Compound	Space group	Theory	ΔH_mix relative to BiSb3Se3Te3 (R3m) and BiSb3S3Te3 (R3m) [meV atom⁻¹]
monoclinic BiSb3SeS2Te3	#8	PBE+D3(BJ)	-1.202